First-principles data

| Compound | Space group | Case | Theory | Density of electronic states g(E) within roughly 0.4 eV on either side of the Fermi level [states/eV per atom] |
|---|---|---|---|---|
| tetragonal InRu3Sc4 | P4/mmm | - | r2SCAN meta-GGA | 0.498 |
| N3W2 | - | C_N defect (3-fold site) in a sheet, on 1 of 21 sublattice sites | r2SCAN meta-GGA | 0.354 |